Simulation summary

## AlN(101̄0) passivated with one OH group on every outermost Al and one H atom on every outermost N, band of the Al-O stretch of OH bonded to Al and Hf (one mode per cell) at the reacting site after the step O-H* + Hf(NMe2)4 → O-Hf(NMe2)3* + HNMe2, in-plane cell area of 0.9 nm²
r2SCAN+rVV10 results
remark: noisy force constants; the product may have lower forms
Cartesian harmonic force constant k coupling the two atoms along their bond: 16.5 eV/Å²

## Cu-for-Si substitution at the (011) twin boundary of MnP-structure NiSi, 3.01 at/nm² of solute
r2SCAN results
remark: the solute's site lies off the boundary plane
nearest-neighbor Cu-Ni distance (shortest): 2.32 angstrom
nearest-neighbor Cu-Si distance (shortest): 2.46 angstrom
Bader charge on the copper solute: 0.03 e
change in grain boundary normal expansion with respect to the clean boundary: -0.10 angstrom

## YCoGe2 [Cmcm]
RPBE results
remark: not checked against measurements
resistivity–mean free path product for transport along a, constant-λ approximation: 11.7 ×10⁻¹⁶ Ω m²
product of bulk resistivity and electron mean free path for current along b, with constant mean free path: 35.3 ×10⁻¹⁶ Ω m²
(ρ₀λ)_c, constant mean free path: 9.38 ×10⁻¹⁶ Ω m²
product of bulk resistivity and electron mean free path, averaged over current directions, with constant mean free path: 13.6 ×10⁻¹⁶ Ω m²

## amorphous Ga-Zn oxide (Ga:Zn = 2:1), Zn atom (bonded to 4 O at 1.91 to 2.18 Å), defect-free, quenched sample 6
r2SCAN with semicore states results
remark: such values missed their lab check; a learned potential made the glass
C_Q(⁶⁷Zn): 53.5 MHz

## product complex of the gas-phase ligand exchange Pt(acac)2 + BCl₃ → Pt(acac)Cl + BCl₂OC(CH₃)(CHC(CH₃)(O)), singlet; acac: acetylacetonate
PW6B95-D3(BJ)//ωB97X-D3(BJ) results
remark: not checked against measurements
relative enthalpy ΔH at 298 K (isolated reactants taken as zero): -135.5 kJ mol⁻¹

## amorphous mixed oxide of indium, gallium and zinc in the atomic proportions 1:4:1, O atom (neighbours Ga at 1.86 Å (which has 5 O), Ga at 1.87 Å (5 O), Ga at 1.94 Å (5 O); 2.64 Å from the defect) at an O vacancy (charge 0; the missing O was bonded to 1 In, 1 Ga and 1 Zn; nearest metals In at 2.3 Å, Zn at 2.3 Å, Ga at 2.6 Å, Ga at 2.6 Å and Zn at 3.2 Å)
HSE06 on r2SCAN geometries results
remark: such values missed their lab check; a learned potential made the glass; it may ionize in a larger cell; includes a lasting rearrangement of the glass; the sign means little, as η is near 1
NQCC C_Q for ¹⁷O: -3.93 MHz
η (EFG): 0.94

## gas-phase dissociative ionization e⁻ + PdCpH → PdCp⁺ + H + 2 e⁻
B2GP-PLYP-D3(BJ)//ωB97X-D3(BJ) results
remark: not checked against measurements
reaction threshold energy from thermochemistry at 0 K: 9.31 eV

## bare GaAs(110), Co atom (bonded to 7 C, and to Ga of the surface) of intact adsorbed CoCp(CO)2, coverage 0.74 per nm²
PBEsol ΔSCF on r2SCAN+rVV10 geometries results
remark: not checked against measurements; less sure, as electrons probably drifted into a level that the hole pulls down; less sure for a transition metal in a compound
ΔEB(Co 2p3/2) w.r.t. Co bonded to 7 C in gas-phase CpCo(CO)2: -0.60 eV

## amorphous mixed oxide of indium, gallium and zinc in the atomic proportions 5:1:6, In atom (bonded to 5 O and 1 H; to 5 O without the defect; 1.86 Å from the defect) at an O vacancy holding two H (charge 0; as two H on metals; the missing O was bonded to 4 Zn; nearest metals Zn at 1.9 Å, Zn at 1.9 Å, Zn at 1.9 Å, Zn at 2.2 Å and Ga at 3.5 Å)
HSE06 on r2SCAN geometries results
remark: such values missed their lab check, which had only other elements; a learned potential made the glass
QCC C_Q for In-115: -236 MHz

## amorphous In-Zn oxide (In:Zn = 2:1), In atom (bonded to 5 O at 2.04 to 2.26 Å), defect-free, quenched sample 5
r2SCAN with semicore states results
remark: such values missed their lab check, which had only other elements; a learned potential made the glass
QCC C_Q for In-115: 130 MHz

## amorphous InGaZnO₄ surface with 6.9 OH groups per nm², band of the bend of OH bonded to Ga (the higher in wavenumber of 2 such; one mode per cell) at the reacting site before the step O-H* + O-ZnEt* → (O)2Zn* + C2H6 (earlier: ZnEt2 binds at O-H and loses Et as C2H6), in-plane cell area of 1.2 nm²
r2SCAN+rVV10 results
remark: not checked against measurements; one small patch, and a learned potential made the glass
per-cell infrared absorption intensity for light polarized normal to the surface: 17 km/mol

## amorphous In-Ga oxide (In:Ga = 1:2), O atom (bonded to 2 In and 2 Ga; 2.91 Å from the defect) at an O vacancy (charge 0; the missing O was bonded to 3 Ga; nearest metals Ga at 1.5 Å, Ga at 1.5 Å, Ga at 2.4 Å, Ga at 3.0 Å and Ga at 3.0 Å)
r2SCAN results
remark: not checked against measurements; a learned potential made the glass; with the core hole its sign may differ
initial-state oxygen 1s core-electron binding energy minus its mean value in the film without defects: 0.39 eV
O 1s BE shift (initial state only, same atom, defective minus pristine): -0.06 eV

## B diffusion along the coincidence interface of Cu(111) with Si-terminated 3C-SiC(111), 13:9 supercell match, relative rotation 13.9°, with the strain (-1.4% and -1.4%) applied to SiC
RPBE results
remark: the same calculation in r2SCAN missed its lab check; an idealized interface
energy barrier for interstitial boron migration parallel to [1̄01]: 1.19 eV
energy barrier for interstitial boron migration parallel to [12̄1]: 1.19 eV

## an extra Mg atom in amorphous Ta75Si25, relaxed from the largest voids, mean over sites
r2SCAN results
remark: not checked against measurements; a learned potential made the glass
solution energy relative to bulk Mg: 2.47 eV

## amorphous mixed oxide of indium, gallium and zinc in the atomic proportions 3:1:1, H atom (neighbours In at 1.81 Å (which has 5 O), Zn at 1.82 Å (3 O); nearest O at 2.45 and 2.52 Å) at an O vacancy with one H 2.2 Å away (charge -1; as H on metal; the missing O was bonded to 2 In and 1 Zn; the metals nearest to the vacant site are In at 1.6 Å, Zn at 1.7 Å, In at 2.4 Å, Ga at 3.3 Å and In at 3.5 Å)
HSE06 on r2SCAN geometries results
remark: such values missed their lab check, which had only other elements; a learned potential made the glass; it may ionize in a larger cell; metals trap two of the electrons, and in HSE06 such forms are almost never as stable as charge +1
C_Q(²H): 0.043 MHz
η (EFG): 0.66

## Al(C₂H₅)F* → Al(C₂H₅)* + F* on the Al-terminated D0₂₃ ZrAl₃(110) surface
harmonic transition-state theory on RPBE//rev-vdW-DF2 results
log10 of the rate constant of the forward reaction in s⁻¹ at 200 °C: 9.6
log10 of the rate constant of the forward reaction in s⁻¹ at 300 °C: 10.2
log10 of the rate constant of the forward reaction in s⁻¹ at 400 °C: 10.7
300 °C reverse rate constant per site at unit coverages, log10(k/s⁻¹): 10.8

## monoclinic HfO₂, space group P21/c, with Y on 12.5% and W on 6.25% of cation sites, fully relaxed, single Hf₂₆Y₄W₂O₆₄ SQS
PBEsol results
remark: not checked against measurements
energy relative to the polar orthorhombic Pca2_1 phase: -52.7 meV per formula unit

## Al₃Ru₂ [I4/mmm, tetragonal], vacancy-mediated Ag diffusion, substitutional on the Al site, paired with V_Al
r2SCAN results
remark: not checked against measurements; an upper bound; activation energies built on it missed their lab check
Em in the (001) plane: 1.13 eV
Em (3D), upper bound: 2.73 eV
highest transition-state energy among the impurity hops, referenced to the ground-state impurity–vacancy complex: 0.16 eV

## arsenic vacancy near the interface between HfO₂ and Ga-terminated GaAs(001), distance into GaAs from interface 1 of 1.8 Å, interface 1 being the upper (001) face of GaAs with cation termination, against HfO₂, neighbours 4 Ga
r2SCAN results
remark: one site in one model; one charge is only metastable; the defect moves or rebonds away from this site; not converged with the cell's size; the same calculation in HSE06 missed its lab check
Fermi level position above the GaAs VBM where the stable charge state changes between -3 and -4: 1.94 eV

## surface obtained from bare rutile GeO₂(110) by removing 0.9 O per nm² and incorporating 2 Cl for every O lost, reaction O(surface) + 2 HCl(g) → 2 Cl(surface) + H2O(g), surface area of 1.07 nm² per cell
r2SCAN+rVV10 results
remark: not checked against measurements; sensitive to the slab's thickness
mean reaction energy between zero coverage and this coverage: -1.26 eV

## CH₃OH* → CH₃* + OH* on Ir(100)
optB88-vdW//rev-vdW-DF2 results
remark: not checked against measurements
ΔrE for separately adsorbed species: -0.61 eV

## bulk AlN (P63mc) in which silicon occupies 2.78% of the aluminum positions (impurity density 1.3×10²¹ cm⁻³), neutral-dopant supercell, cell held at the pristine r2SCAN lattice, mirror-only site symmetry, spin-orbit coupling omitted
TASK on r2SCAN geometries results
remark: not checked against measurements; another form is close in energy, and other methods may prefer it
conduction band velocity normalized to the undoped band's at the level one electron per dopant would reach (corrected for the dopant array's band folding): 0.95
Bloch spectral weight of the unfolded CB where EF would lie if each dopant donated one electron: 84 %
silicon admixture in the conduction band at the level reached if each dopant gave one electron: 7.3 %
conduction-band character from the original atom on the dopant site before substitution, at the one-electron-per-dopant Fermi level: 1.8 %

## dissociation of adsorbed SiH₂(CH₃)₂ into adsorbed SiH(CH₃)₂ and H on Ni(111)
rev-vdW-DF2 results
remark: not checked against measurements
ΔrE for separately adsorbed species: -1.78 eV

## monoclinic HfO₂, N–N complex (N(O)–N(O)), O sites with 3 Hf ligands, mean bond length 2.08 Å, and 3 Hf ligands, mean bond length 2.08 Å, net spin moment 1 μB when the charge is +3 and 2 μB when it is +2, metastable geometry at charge +3
HISS results
remark: it has rearranged away from the named sites; the spin is unsure; such values missed their lab check
Eem^vert (e⁻ capture, initial q = +3): 2.70 eV
vertical absorption energy for exciting an electron from the defect at charge +2 to the conduction band: 5.68 eV

## BeCu [Pm3̄m, cubic], under (110)[11̄1] shear, all other stress components relaxed
r2SCAN results
strain perpendicular to the slip plane at a shear strain of 17.5%: 2.2 %
strain perpendicular to the slip plane at a shear strain of 19.2%: 2.4 %

## gaseous Al2(C6H15OSi)4H2 (C6H15OSi has SMILES CC(C)(C)[Si](C)(C)[O-]), from the crystal with space group Pbcn, 4 formula units per primitive cell
rev-vdW-DF2 results
electric dipole moment: 0.45 D
Al-O bond length (avg.): 1.802 angstrom

## BN [F4̄3m, cubic], missing N atom (v(N)), total spin moment of 0 μB in the +1 charge state and 1 μB in the 0 charge state
r2SCAN results
remark: such energies were too low in their lab check
Eem^vert (e⁻ capture, initial q = +1): 0.32 eV
vertical absorption energy for exciting an electron from the defect at charge 0 to the conduction band: 2.04 eV
Eem^vert (h⁺ capture, initial q = 0): 2.96 eV
vertical photoionisation energy for hole release from charge state +1: 4.68 eV

## gaseous SH(NEtMe), name: (ethylmethylamido)hydridosulfur
binary-encounter-Bethe (BEB) theory on G0W0 levels//ωB97X-D3(BJ) results
remark: not checked against measurements
electron-impact ionization rate constant (Maxwellian EEDF, Te = 2 eV): 4.5e-16 m³/s
electron-impact ionization rate constant (Maxwellian EEDF, Te = 3 eV): 3.4e-15 m³/s
electron-impact ionization rate constant (Maxwellian EEDF, Te = 5 eV): 2.2e-14 m³/s
electron-impact ionization rate constant (Maxwellian EEDF, Te = 10 eV): 1.1e-13 m³/s

## HfO₄Zr [P2₁, monoclinic], Pt interstitial (Ptᵢ), atomically ordered alloy
r2SCAN results
Pt–O nearest-neighbour bond length for charge +4: 1.98 angstrom
Pt–O nearest-neighbour bond length for charge 0: 2.02 angstrom
Pt–Hf nearest-neighbour bond length for charge -4: 2.38 angstrom

## hcp Ru (101̄3)[12̄10] symmetrical tilt grain boundary containing Sn, solute in place of Ru, solute density per area 2.25 nm⁻²
PBEsol + Landauer transport results
remark: the same calculation in r2SCAN missed its lab check on pure metals' clean boundaries; may not be converged
excess specific resistance relative to the clean boundary: 0.206 fΩ m²
resistance-area product: 0.526 fΩ m²
average probability of electron reflection: 47.9 %
specific Landauer conductance (per unit area): 0.9107 ×10¹⁵ S/m²

## bare TiN(100) surface, ordered monolayer of the phosphonic acid C6H6F9O3P (R-PO(OH)2 → RPO3H* + ½ H2, R = 1H,1H,2H,2H-perfluorohexyl), 2.8 molecules/nm², 1 per cell
r2SCAN+rVV10 on rev-vdW-DF2 geometries results
remark: this kind of calculation missed its lab check; such changes were mostly too negative
WF shift vs. uncoated substrate: 0.61 eV

## GaN, B–O complex (B(Ga)–O(N)), charge +1, Cs symmetry, local vibrational mode: the 8th highest of 10, in a phonon gap
r2SCAN results
remark: its lab check passed, but had no case like this
harmonic frequency: 431 cm-1
ω_harm (defect B: ¹¹B → ¹⁰B): 436 cm-1